First-principles data

Crystal; Symmetry; Case; Method; Result
Li2NiAlO4; P-1, no. 2; -; r²SCAN+U; formation energy from the elements -2.3 eV/atom
Sb2SeS2; P21, no. 4; -; DD-r²SCANH with spin-orbit coupling; DD-r²SCANH Eg(min. direct) − Eg(fundamental) 0.05 eV
La3Au3Bi4; I-43d, no. 220; -; PBE; V/N 28 Å^3/atom
K2Ag(SeO4)2; C2/m, no. 12; -; r2SCAN; "ρ_calc 4.16 g cm⁻³; energy above the lowest-energy combination of other phases -1 meV per atom; cohesive energy per atom 3.57 eV/atom"
Hg4O2BrF; C2, no. 5; -; r²SCAN+D4; V/N 20 Å^3/atom
CaRh2P2; I4/mmm, no. 139; -; r2SCAN; "shear elastic modulus 78 GPa; modulus of elasticity 199 GPa"
Ba2Cu2ThSe5; C2/m, no. 12; -; r²SCAN+rVV10; calculated E_gap 0.9 eV
Ba3In2P4; C2/c; start: r²SCAN; G0W0 from r²SCAN; "G0W0-corrected r2SCAN minimum direct band gap 1.96 eV; lowest direct bandgap relative to the fundamental bandgap (one-shot GW from r2SCAN) 0.00 eV"
PbBiO2F; P4/nmm, no. 129; -; r²SCAN+rVV10; formation energy from the elements -1.7 eV/atom
C15 HfCo2; -; -; PBE; "largest local moment 0.74 μ_B; saturation magnetic polarisation Js 0.35 T; Fermi-level spin polarization magnitude 49 %; energetic preference for ferromagnetism over the lowest-lying alternative ordering 8 meV per magnetic atom"
WRe2Ni2Os; P21/m; -; r2SCAN; calculated E_gap 0.0 eV
Mn2Ni2N; P4/mmm, no. 123; -; r2SCAN; "ρ_calc 7.23 g cm⁻³; cohesive energy per atom 4.40 eV/atom; electronic density of states at the Fermi level N(EF) 0.403 per eV per atom"